First-principles data

crystal & method & remark & result \\
\hline
single H adatom on the bare anatase TiO$_2$(101) surface & transition-state theory on r2SCAN+rVV10 & this method missed its lab check on barriers & per-path rate constant for hopping in the lowest-barrier direction at 25 °C 110 s⁻¹; per-path rate constant for hopping in the lowest-barrier direction at 100 °C 17000 s⁻¹; per-path rate constant for hopping in the lowest-barrier direction at 250 °C 5.8e+06 s⁻¹; per-path rate constant for hopping in the lowest-barrier direction at 400 °C 1.5e+08 s⁻¹ \\
a single W adatom on Ta(100) & transition-state theory on RPBE with r2SCAN+rVV10's prefactor & the same calculation in r2SCAN+rVV10 missed its lab check on barriers & per-path rate constant for hopping in the lowest-barrier direction at 25 °C 1.5e-14 s⁻¹; per-path rate constant for hopping in the lowest-barrier direction at 100 °C 2.9e-09 s⁻¹; per-path rate constant for hopping in the lowest-barrier direction at 250 °C 0.0030 s⁻¹; per-path rate constant for hopping in the lowest-barrier direction at 400 °C 6.6 s⁻¹ \\
single Hf adatom on the Ir(100) surface & transition-state theory on PBEsol with r2SCAN+rVV10's prefactor & the same calculation in r2SCAN+rVV10 missed its lab check on barriers & per-path rate constant for hopping in the lowest-barrier direction at 25 °C 6.2e-10 s⁻¹; per-path rate constant for hopping in the lowest-barrier direction at 100 °C 1.3e-05 s⁻¹; per-path rate constant for hopping in the lowest-barrier direction at 250 °C 1.1 s⁻¹; per-path rate constant for hopping in the lowest-barrier direction at 400 °C 610 s⁻¹ \\
adsorbed Pt monomer on W(110) stretched biaxially by 1.5% & transition-state theory on RPBE with r2SCAN+rVV10's prefactor & not checked against measurements & per-path rate constant for hopping in the lowest-barrier direction at 25 °C 640 s⁻¹; per-path rate constant for hopping in the lowest-barrier direction at 100 °C 39000 s⁻¹; per-path rate constant for hopping in the lowest-barrier direction at 250 °C 4.2e+06 s⁻¹; per-path rate constant for hopping in the lowest-barrier direction at 400 °C 5.6e+07 s⁻¹ \\
single P adatom on the Ag(111) surface & transition-state theory on r2SCAN+rVV10 & this method missed its lab check on barriers; only a scale, as the barrier is under 3 kT & per-path rate constant for hopping in the lowest-barrier direction at 250 °C 2.6e+11 s⁻¹; per-path rate constant for hopping in the lowest-barrier direction at 400 °C 4.9e+11 s⁻¹ \\
isolated Ag adatom on Au(111) under 1.5% biaxial compressive strain & transition-state theory on PBEsol with r2SCAN+rVV10's prefactor & not checked against measurements & per-path rate constant for hopping in the lowest-barrier direction at 25 °C 5.4e+10 s⁻¹ \\
one S atom adsorbed on a monolayer of h-BN & transition-state theory on HSE06//r2SCAN+rVV10 with r2SCAN+rVV10's prefactor & the same calculation in r2SCAN+rVV10 missed its lab check on barriers; assumes that the spin changes freely along the path & per-path rate constant for hopping in the lowest-barrier direction at 25 °C 19000 s⁻¹; per-path rate constant for hopping in the lowest-barrier direction at 100 °C 1.4e+06 s⁻¹; per-path rate constant for hopping in the lowest-barrier direction at 250 °C 2e+08 s⁻¹; per-path rate constant for hopping in the lowest-barrier direction at 400 °C 3e+09 s⁻¹ \\
individual Sn adatom on the (2×1) reconstruction of Si(100) with all dimer atoms singly Cl-terminated & transition-state theory on HSE06//r2SCAN+rVV10 with r2SCAN+rVV10's prefactor & the same calculation in r2SCAN+rVV10 missed its lab check on barriers; the adatom is metastable, as it's lower once it enters or rearranges the surface; may depend on the cell and k-mesh & per-path rate constant for hopping in the lowest-barrier direction at 25 °C 4.1 s⁻¹; per-path rate constant for hopping in the lowest-barrier direction at 100 °C 870 s⁻¹; per-path rate constant for hopping in the lowest-barrier direction at 250 °C 380000 s⁻¹; per-path rate constant for hopping in the lowest-barrier direction at 400 °C 1.1e+07 s⁻¹ \\